Calculations on Ca2 Cu4 O3 Se1 (Cm) with SevenNet-l3i5+D3(BJ) (machine-learned potential) (remark: without LO-TO splitting) yield a top zone-centre optical mode of 433 cm^-1.
With PET-MAD-S 1.6+D3(BJ) (machine-learned potential), we obtain for Cr2 S3 Se1 (P3m1) (external pressure of 8 GPa) (remark: without LO-TO splitting) a top zone-centre optical mode of 541 cm^-1.
Calculations on Ga1 Ir1 Mg1 (I4mm) with PET-OMat-S (machine-learned potential) (remark: without LO-TO splitting) yield a top zone-centre optical mode of 304 cm^-1.
Calculations on rock-salt TiC (Fm-3m) (+1% uniaxial strain along [111]) with DFT-LDA (remark: without LO-TO splitting) yield a top zone-centre optical mode of 558 cm^-1.